Computed values

In4As3P [P-43m], +2.25% uniaxial strain along [001] by PBE => average volume per atom 28.8 Å³ per atom
Ni4 Zn1 Zr1 [F$\bar{4}$3m], [001] axis strained uniaxially by +0.8% by PW91 => computed band gap 0.00 eV
cobalt aluminate [Fd$\bar{3}$m], biaxially strained by +2.4% in the (001) plane by rigid-ion Morse (force field) => average volume per atom 9.5 Å³ per atom
Au1 H1 O2, sheet, uniaxial strain of -0.75% parallel to the shortest primitive vector by PBE => strain energy per atom 0.541 meV per atom, in-plane uniaxial stress (+ tensile, − compressive) -0.636 N/m
tricalcium tungstate [R$\bar{3}$], under biaxial strain of +2% in the (0001) plane, other dimensions fixed by PBEsol => strain energy per atom 8.107 meV per atom, half-trace of the in-plane stress tensor (compression negative) 5.063 GPa
Ti2SSe3, sheet, on the lattice of Sn2SSe3 by PBE => E$_{vac}$ − E$_{CBM}$ 5.38 eV
InCrO3 [R3c], +2% biaxial strain in the (10-10) plane, other dimensions held by vdW-DF2 => net magnetization 0.60 μB per atom
scheelite-type yttrium orthovanadate [I4$_{1}$/a] by LDA+U => computed band gap 2.79 eV; vs experiment: YVO4 (I41/amd): optical gap = 4.0 eV (approximate absorption edge)
S3 Se1 W2 [P$\bar{6}$m2], ordered, space group P$\bar{6}$m2, 15% unlike pairs by rev-vdW-DF2 => volumetric mass density 8.052 g/cm^3, average nearest-neighbor distance 2.448 Å, unit cell dimension a 3.203 Å, c-axis lattice parameter 25.21 Å
BaLaFe2O5 [Pmma] by PBE+U => unit cell dimension a 8.248 Å, b-axis length 3.977 Å, c-axis lattice parameter 7.809 Å
Mg3 Pb3 S5 Se1 [P3m1] by PET-OMAD-S (machine-learned potential) => elastic modulus C$_{44}$ 46.05 GPa
Ge1 N4 Sn2 [P2$_{1}$/m], [001] axis strained uniaxially by +3% by TPSS (remark: doubtful) => direction-averaged hole mass m$_{h}$ (harmonic mean) 4.114 m_e